Calculated properties

When an orthorhombic Ca2Sn(0 0 1) slab (14.4 Å thick layer) is calculated with PBE+D3(BJ) (remark: doubtful: it includes the strain energy of another functional's geometry), the surface energy γ is 1.2 J/m^2.

When a TaW2(0 0 1) slab in Fmmm, #69 (13.5 Å thick layer) is calculated with GGA-PBE (remark: doubtful: it includes the strain energy of another functional's geometry), the surface energy γ is 3.3 J/m^2.